First-principles data

Li<sub>8</sub>S<sub>3</sub>O [Pm-3m], under biaxial strain of +0.75% in the (001) plane by PET-OMAD-S (machine-learned potential) -> strain energy 0.508 meV atom⁻¹, half-trace of the in-plane stress tensor (compression negative) 0.814 GPa
Co<sub>3</sub>Sm<sub>2</sub>C<sub>6</sub> [Cmmm] by PBE -> average volume per atom 10.4 Å³/atom
BaHfAu4Al4 [P4mm] by PET-OMat-S (machine-learned potential) -> bulk modulus B 81 GPa
perovskite RbMnF3 [Pm-3m], +2% biaxial strain in the (001) plane by CHGNet 0.3.0 (machine-learned potential) -> strain energy 4.142 meV atom⁻¹, half-trace of the in-plane stress tensor (compression negative) 1.883 GPa
Cd<sub>2</sub>AsI, 2D sheet by rSCAN -> EA 3.83 eV
MgO [P42/mnm] by GW (G0W0@PBE) -> calculated smallest valence-to-conduction band gap at the same k-point 5.702 eV; vs lab value: MgO (Fm-3m): band gap = 7.77 eV
Ga<sub>3</sub>AlP<sub>2</sub>Sb<sub>2</sub> [Cm] by r2SCAN+rVV10 (remark: doubtful: it includes the strain energy of another functional's geometry) -> ΔE<sub>f</sub> -0.03 eV atom⁻¹
rhenium(VI) oxide [P6<sub>3</sub>22], under biaxial strain of +3% in the (0001) plane by PBE -> DOS near E<sub>F</sub> (about ±0.2 eV) 0.217 states/eV per atom, strain energy 19.62 meV atom⁻¹, half-trace of the in-plane stress tensor (compression negative) 8.977 GPa
diarsenic triselenide [C2/m], under biaxial strain of -2% in the (100) plane by PBE+D3(BJ) -> strain energy 6.173 meV atom⁻¹, half-trace of the in-plane stress tensor (compression negative) -2.220 GPa
Cu<sub>7</sub>Mo<sub>6</sub> [R-3m] by EAM (force field) -> bulk modulus B 160 GPa
ZrHfN<sub>2</sub> [P-6m2] by vdW-DF-C09 (remark: doubtful) -> ⟨v<sub>F</sub>⟩ 4.832 10⁵ m/s
novgorodovaite (CaCH<sub>2</sub>O<sub>3</sub>Cl), under biaxial strain of +2% in the (001) plane by HSE06@PBE -> calculated smallest valence-to-conduction band gap at the same k-point 5.442 eV
rock-salt lead monotelluride by B3LYP -> calculated energy gap 1.76 eV; vs lab value: band gap = 0.29 eV (NaCl type, at L)
Zn<sub>2</sub>HfSr [P4/mmm] by PBE -> average volume per atom 22.5 Å³/atom
PbHgSSe [P3m1] by PET-OMAD-S (machine-learned potential) -> ΔE<sub>f</sub> -0.25 eV atom⁻¹
CrKAs<sub>2</sub>S<sub>7</sub> [C2] by PBEsol -> average volume per atom 24.7 Å³/atom
Li4SrSe2Br2 [P4/mmm] by PW91 (remark: doubtful: it includes the strain energy of another functional's geometry) -> ΔE<sub>f</sub> -1.65 eV atom⁻¹
SiSbI [P3m1] by rev-vdW-DF2 -> DOS near E<sub>F</sub> (about ±0.2 eV) 0.469 states/eV per atom, ⟨v<sub>F</sub>⟩ 5.597 10⁵ m/s
nickel disilicide [Fm-3m] by PBE -> lowest zone-center optical phonon frequency (negative if imaginary) 298.0 1/cm
PbSi<sub>2</sub>CGe<sub>2</sub> [Imm2] by SevenNet-l3i5 (machine-learned potential) -> bulk modulus B 63 GPa
ScInN2 [P4/mmm] by GW (G0W0@PBE) -> calculated energy gap 0.89 eV
B<sub>4</sub>P<sub>2</sub>AsSb [Cm] by PBE (remark: doubtful) -> effective mass of electrons 0.31 mₑ
Pb<sub>2</sub>Na<sub>2</sub>Cl<sub>3</sub>I<sub>3</sub> [P-4m2], 0.5 GPa by PBE -> volume change -2.841 %
Ni<sub>2</sub>FeMn [I-4m2] by CHGNet 0.3.0 (machine-learned potential) (remark: not the ground state) -> average volume per atom 11.4 Å³/atom